compound & space group & system & method & calculated least direct gap [eV] & experiment \\
\hline
tetragonal potassium tetrachloroiodate (KICl$_4$) & I4/mcm, #140 & - & r2SCAN+rVV10 & 2.62 & - \\
tetragonal LiVO$_2$ & I4$_1$/amd, #141 & - & r2SCAN+U & 0.59 & - \\
tetragonal SrSn$_3$F$_8$ & P4mm, #99 & - & HSE & 3.90 & - \\
monoclinic NaSeO$_2$F & Cc, #9 & - & HSE & 4.02 & - \\
monoclinic calcium hexafluorozirconate (CaZrF$_6$) & P2$_1$/m, #11 & spin polarization neglected & r²SCAN & 6.81 & - \\
ferroelectric LiNbO3 & R3c & - & HSE & 5.13 & smallest direct gap = 3.9 eV (single crystal, 298 K, direct transition) \\
rhombohedral potassium hexafluoroarsenate (KAsF$_6$) & R-3, #148 & - & HSE & 8.42 & - \\
orthorhombic Na$_2$Si$_2$Se$_5$ & Cmcm, #63 & - & HSE & 3.55 & - \\